Computed values

Sc2CN (R-3m) was studied in r2SCAN meta-GGA (remark: the magnetic order is undecided), where its magnetic moment equals 0.1 μB/atom.

Within r2SCAN+rVV10, Zn3In (P63/mmc) is found to have a magnetic moment of 0.0 μB/atom.

LiNbO3-type zinc metatitanate (R3c) was studied in HSEsol, where its magnetic moment equals 0.0 μB/atom.

intermetallic LaNiGa2 (I4_1/amd) was studied in r2SCAN meta-GGA, where its magnetic moment equals 0.0 μB/atom.

Within r2SCAN+rVV10, silver thallium selenide (Ag6TlSe) (Cmcm) is found to have a magnetic moment of 0.0 μB/atom.

Within optB86b-vdW, lithium copper scandium telluride (Li2Cu2ScTe4) (P-3m1) is found to have a magnetic moment of 0.0 μB/atom.

KCdWTe2Cl3 (P3) was studied in r2SCAN+rVV10, where its magnetic moment equals 0.0 μB/atom.

Within r2SCAN+rVV10, copper platinum oxide (CuPt3O4) (Cmmm) (remark: the magnetic order is undecided) is found to have a magnetic moment of 0.1 μB/atom.